Calculated properties

An O atom (neighbours Ga at 1.84 Å (which has 4 O), In at 2.09 Å (4 O), In at 2.14 Å (5 O); 2.75 Å from the defect) at an O vacancy (charge +2; the missing O was bonded to 2 In and 1 Ga; nearest metals In at 2.1 Å, In at 2.3 Å, Ga at 2.7 Å, Ga at 3.3 Å and Ga at 3.9 Å) in low-density a-InGaZnO4 (ρ = 4.75 g/cm³) (1 eV broadening, energies calibrated against the measured ZnO peak) was studied in r²SCAN with a full core hole (remark: such values missed their lab check; a learned potential made the glass), where its rising-edge energy at 0.25 Mb in the O K-edge absorption spectrum equals 531.54 eV, its centroid energy of the O K-edge absorption spectrum between 528 and 548 eV equals 538.38 eV, its O K-edge XAS peak position (1st of 3 peaks) equals 533.7 eV, its hν at the 2nd of 3 O K-edge absorption maxima equals 537.5 eV and its position of the 3rd of 3 oxygen K-edge X-ray absorption peaks equals 547.4 eV.
An O atom (neighbours Ga at 1.88 Å (which has 5 O), Zn at 1.91 Å (4 O), Ga at 2.01 Å (5 O)) in amorphous Ga-Zn oxide (Ga:Zn = 5:1) (defect-free, quenched sample 3, 1 eV broadening, energy scale calibrated to ZnO's measured peak) was studied in r²SCAN with half a core hole (remark: such values missed their lab check; a learned potential made the glass), where its rising-edge energy at 0.25 Mb in the O K-edge absorption spectrum equals 532.05 eV, its centroid energy of the O K-edge absorption spectrum between 528 and 548 eV equals 539.14 eV, its O K-edge XAS peak position (1st of 2 peaks) equals 534.0 eV and its hν at the 2nd of 2 O K-edge absorption maxima equals 539.8 eV.
Within r²SCAN with a full core hole, an O atom (neighbours Zn at 2.16 Å (which has 4 O), In at 2.26 Å (6 O), In at 2.32 Å (6 O), In at 2.32 Å (6 O)) in amorphous indium zinc oxide with an atomic In:Zn ratio of 2:1 (no defects, quench #6, broadening = 1 eV, energy calibrated to expt. ZnO peak) (remark: such values missed their lab check; a learned potential made the glass) is found to have a rising-edge energy at 0.25 Mb in the O K-edge absorption spectrum of 531.10 eV, a centroid energy of the O K-edge absorption spectrum between 528 and 548 eV of 537.78 eV, an O K-edge XAS peak position (1st of 3 peaks) of 532.7 eV, a hν at the 2nd of 3 O K-edge absorption maxima of 537.2 eV and a position of the 3rd of 3 oxygen K-edge X-ray absorption peaks of 545.3 eV.
An O atom (neighbours Ga at 1.88 Å (which has 4 O), Ga at 1.88 Å (5 O), In at 2.20 Å (5 O); 2.26 Å from the defect) at an O vacancy (charge +2; the missing O was bonded to 2 In and 2 Ga; nearest metals In at 2.0 Å, Ga at 2.3 Å, Ga at 2.4 Å, In at 2.5 Å and In at 3.5 Å) in amorphous indium gallium oxide with an atomic In:Ga ratio of 1:2 (1 eV broadening, energies calibrated against the measured ZnO peak) was studied in LAK with a full core hole on r²SCAN geometries (remark: such values missed their lab check; a learned potential made the glass), where its rising-edge energy at 0.25 Mb in the O K-edge absorption spectrum equals 532.12 eV, its centroid energy of the O K-edge absorption spectrum between 528 and 548 eV equals 539.01 eV, its O K-edge XAS peak position (1st of 4 peaks) equals 534.1 eV, its hν at the 2nd of 4 O K-edge absorption maxima equals 535.8 eV, its position of the 3rd of 4 oxygen K-edge X-ray absorption peaks equals 539.0 eV and its O K-edge XANES peak energy (peak 4 of 4) equals 546.2 eV.
A random O atom in a-In–Ga–Zn–O with cation ratio In:Ga:Zn = 1:3:6 (in the absence of defects) was studied in r²SCAN with a full core hole (remark: such values missed their lab check; a learned potential made the glass), where its mean O K-edge absorption threshold energy over the 6 sites coordinated to 1 In and 3 Zn (defined at 0.25 Mb, 1 eV broadening, energy axis calibrated on the measured ZnO peak) equals 531.95 eV, its mean O K-edge NEXAFS onset of the 3 sites having 4 Zn as bonded neighbours (threshold of 0.25 Mb, spectra broadened by 1 eV and calibrated to the experimental peak of ZnO) equals 532.24 eV, its 64-site mean of the normalised first moment M_1/M_0 of the O K-edge XAS (528–548 eV integration window, 1 eV broadening, calibrated against the measured ZnO peak) equals 538.59 eV, its O K-edge absorption centroid (528–548 eV, 1 eV broadening, calibrated to the measured ZnO peak, minimum over 64 sites) equals 538.13 eV, its center of gravity of the O K-edge absorption spectrum between 528 and 548 eV (broadened by 1 eV, calibrated against the measured peak of ZnO, highest of 64 sites) equals 539.15 eV and its 1-standard-deviation spread in the center of gravity of the O K-edge absorption spectrum over 64 sites equals 0.19 eV.
Within r²SCAN with a full core hole, an O atom (neighbours Ga at 1.80 Å (which has 4 O), Zn at 1.95 Å (4 O), Zn at 1.98 Å (4 O); 3.4 Å from the defect) at an O vacancy (charge 0; the missing O was bonded to 2 Ga and 1 Zn; nearest metals Ga at 1.5 Å, Ga at 1.7 Å, Zn at 2.5 Å, Ga at 3.5 Å and Ga at 3.8 Å) in amorphous gallium zinc oxide with an atomic Ga:Zn ratio of 1:1 (1 eV broadening, energies calibrated against the measured ZnO peak) (remark: such values missed their lab check; a learned potential made the glass) is found to have a rising-edge energy at 0.25 Mb in the O K-edge absorption spectrum of 531.96 eV, a centroid energy of the O K-edge absorption spectrum between 528 and 548 eV of 538.71 eV, an O K-edge XAS peak position (1st of 4 peaks) of 533.4 eV, a hν at the 2nd of 4 O K-edge absorption maxima of 536.6 eV, a position of the 3rd of 4 oxygen K-edge X-ray absorption peaks of 537.9 eV and an O K-edge XANES peak energy (peak 4 of 4) of 543.5 eV.
Within r²SCAN with half a core hole, an O atom (neighbours Ga at 1.83 Å (which has 4 O), Ga at 1.96 Å (6 O), In at 2.16 Å (6 O)) in amorphous In-Ga oxide (In:Ga = 2:1) (defect-free, quenched sample 2, 1 eV broadening, energy scale calibrated to ZnO's measured peak) (remark: such values missed their lab check; a learned potential made the glass) is found to have a rising-edge energy at 0.25 Mb in the O K-edge absorption spectrum of 532.39 eV, a centroid energy of the O K-edge absorption spectrum between 528 and 548 eV of 538.91 eV, an O K-edge XAS peak position (1st of 3 peaks) of 535.0 eV, a hν at the 2nd of 3 O K-edge absorption maxima of 539.1 eV and a position of the 3rd of 3 oxygen K-edge X-ray absorption peaks of 541.1 eV.
An O atom (neighbours Ga at 1.88 Å (which has 4 O), Zn at 2.01 Å (4 O), Zn at 2.06 Å (4 O), Zn at 2.17 Å (4 O)) in amorphous Ga-Zn oxide (Ga:Zn = 1:5) (defect-free, quenched sample 1, 1 eV broadening, energy scale calibrated to ZnO's measured peak) was studied in LAK with a full core hole on r²SCAN geometries (remark: such values missed their lab check; a learned potential made the glass), where its rising-edge energy at 0.25 Mb in the O K-edge absorption spectrum equals 532.22 eV, its centroid energy of the O K-edge absorption spectrum between 528 and 548 eV equals 538.39 eV, its O K-edge XAS peak position (1st of 2 peaks) equals 534.2 eV and its hν at the 2nd of 2 O K-edge absorption maxima equals 537.4 eV.
Within LAK with a full core hole on r²SCAN geometries, an O atom (neighbours Zn at 1.98 Å (which has 4 O), In at 2.10 Å (5 O), In at 2.26 Å (5 O), In at 2.28 Å (5 O)) in a-In–Ga–Zn–O with cation ratio In:Ga:Zn = 5:1:3 (no defects, quench #5, broadening = 1 eV, energy calibrated to expt. ZnO peak) (remark: such values missed their lab check; a learned potential made the glass) is found to have a rising-edge energy at 0.25 Mb in the O K-edge absorption spectrum of 531.55 eV, a centroid energy of the O K-edge absorption spectrum between 528 and 548 eV of 538.29 eV, an O K-edge XAS peak position (1st of 2 peaks) of 533.5 eV and a hν at the 2nd of 2 O K-edge absorption maxima of 539.2 eV.
An O atom (neighbours Ga at 1.88 Å (which has 4 O), Ga at 1.90 Å (4 O), Ga at 1.93 Å (4 O); 3.81 Å from the defect) at an O vacancy (charge +2; the missing O was bonded to 3 Ga; nearest metals Ga at 1.7 Å, Ga at 2.1 Å, Ga at 2.2 Å, Ga at 2.5 Å and Ga at 3.3 Å) in amorphous indium gallium oxide with an atomic In:Ga ratio of 1:5 (1 eV broadening, energies calibrated against the measured ZnO peak) was studied in LAK with a full core hole on r²SCAN geometries (remark: such values missed their lab check; a learned potential made the glass), where its rising-edge energy at 0.25 Mb in the O K-edge absorption spectrum equals 532.83 eV, its centroid energy of the O K-edge absorption spectrum between 528 and 548 eV equals 538.52 eV, its O K-edge XAS peak position (1st of 2 peaks) equals 534.4 eV and its hν at the 2nd of 2 O K-edge absorption maxima equals 536.9 eV.
An O atom (neighbours Ga at 1.82 Å (which has 5 O), Zn at 1.90 Å (4 O), Zn at 1.94 Å (4 O)) in amorphous gallium zinc oxide with an atomic Ga:Zn ratio of 2:1 (no defects, quench #3, broadening = 1 eV, energy calibrated to expt. ZnO peak) was studied in r²SCAN with half a core hole (remark: such values missed their lab check; a learned potential made the glass), where its rising-edge energy at 0.25 Mb in the O K-edge absorption spectrum equals 532.27 eV, its centroid energy of the O K-edge absorption spectrum between 528 and 548 eV equals 539.10 eV, its O K-edge XAS peak position (1st of 2 peaks) equals 538.5 eV and its hν at the 2nd of 2 O K-edge absorption maxima equals 542.1 eV.
An O atom (neighbours Ga at 1.83 Å (which has 4 O), Zn at 1.99 Å (4 O), Zn at 2.12 Å (4 O), Zn at 2.13 Å (5 O)) in amorphous Ga-Zn oxide (Ga:Zn = 1:2) (defect-free, quenched sample 2, 1 eV broadening, energy scale calibrated to ZnO's measured peak) was studied in r²SCAN with a full core hole (remark: such values missed their lab check; a learned potential made the glass), where its rising-edge energy at 0.25 Mb in the O K-edge absorption spectrum equals 532.14 eV, its centroid energy of the O K-edge absorption spectrum between 528 and 548 eV equals 538.67 eV, its O K-edge XAS peak position (1st of 3 peaks) equals 534.1 eV, its hν at the 2nd of 3 O K-edge absorption maxima equals 537.5 eV and its position of the 3rd of 3 oxygen K-edge X-ray absorption peaks equals 543.1 eV.
A random O atom in a-In–Ga–Zn–O with cation ratio In:Ga:Zn = 1:4:1 (in the absence of defects) was studied in r²SCAN with a full core hole (remark: such values missed their lab check; a learned potential made the glass), where its mean O K-edge absorption threshold energy over the 3 sites coordinated to 3 Ga and 1 Zn (defined at 0.25 Mb, 1 eV broadening, energy axis calibrated on the measured ZnO peak) equals 532.79 eV, its mean O K-edge absorption threshold energy over the 15 sites coordinated to 1 In and 2 Ga (defined at 0.25 Mb, 1 eV broadening, energy axis calibrated on the measured ZnO peak) equals 532.32 eV, its photon energy at which the O K-edge absorption cross-section rises to 0.25 Mb (mean of the 3 sites where the absorber is bonded to 1 In, 2 Ga and 1 Zn, 1 eV broadening, calibrated on the experimental ZnO peak) equals 532.76 eV, its photon energy at which the O K-edge absorption cross-section rises to 0.25 Mb (mean of the 4 sites where the absorber is bonded to 1 In, 1 Ga and 1 Zn, 1 eV broadening, calibrated on the experimental ZnO peak) equals 531.96 eV, its 64-site mean of the normalised first moment M_1/M_0 of the O K-edge XAS (528–548 eV integration window, 1 eV broadening, calibrated against the measured ZnO peak) equals 538.72 eV and its O K-edge absorption centroid (528–548 eV, 1 eV broadening, calibrated to the measured ZnO peak, minimum over 64 sites) equals 538.18 eV.
An O atom (neighbours In at 2.07 Å (which has 5 O), In at 2.09 Å (6 O), In at 2.09 Å (6 O)) in amorphous indium gallium oxide with an atomic In:Ga ratio of 1:1 (no defects, quench #8, broadening = 1 eV, energy calibrated to expt. ZnO peak) was studied in r²SCAN with a full core hole (remark: such values missed their lab check; a learned potential made the glass), where its rising-edge energy at 0.25 Mb in the O K-edge absorption spectrum equals 531.39 eV, its centroid energy of the O K-edge absorption spectrum between 528 and 548 eV equals 538.38 eV, its O K-edge XAS peak position (1st of 3 peaks) equals 533.0 eV, its hν at the 2nd of 3 O K-edge absorption maxima equals 535.3 eV and its position of the 3rd of 3 oxygen K-edge X-ray absorption peaks equals 538.4 eV.
Within r²SCAN with half a core hole, an O atom (neighbours Ga at 1.93 Å (which has 5 O), Zn at 2.08 Å (5 O), In at 2.18 Å (6 O), In at 2.34 Å (6 O)) in amorphous In-Ga-Zn oxide (In:Ga:Zn = 3:1:1) (defect-free, quenched sample 7, 1 eV broadening, energy scale calibrated to ZnO's measured peak) (remark: such values missed their lab check; a learned potential made the glass) is found to have a rising-edge energy at 0.25 Mb in the O K-edge absorption spectrum of 531.56 eV, a centroid energy of the O K-edge absorption spectrum between 528 and 548 eV of 538.94 eV, an O K-edge XAS peak position (1st of 5 peaks) of 533.7 eV, a hν at the 2nd of 5 O K-edge absorption maxima of 536.8 eV, a position of the 3rd of 5 oxygen K-edge X-ray absorption peaks of 539.1 eV and an O K-edge XANES peak energy (peak 4 of 5) of 541.3 eV.
An O atom (of a hydroxyl; neighbours Zn at 2.06 Å (which has 4 O), In at 2.20 Å (6 O), In at 2.32 Å (6 O); H at 0.983 Å; 0.98 Å from the defect) at interstitial H (charge +1; as a hydroxyl; nearest metals Zn at 2.4 Å, Ga at 2.4 Å, In at 2.6 Å, In at 2.6 Å and In at 2.7 Å) in a-In–Ga–Zn–O with cation ratio In:Ga:Zn = 1:2:1 (1 eV broadening, energies calibrated against the measured ZnO peak) was studied in r²SCAN with half a core hole (remark: such values missed their lab check; a learned potential made the glass), where its rising-edge energy at 0.25 Mb in the O K-edge absorption spectrum equals 533.98 eV, its centroid energy of the O K-edge absorption spectrum between 528 and 548 eV equals 539.78 eV and its E_peak of the O K-edge absorption (single peak) equals 540.5 eV.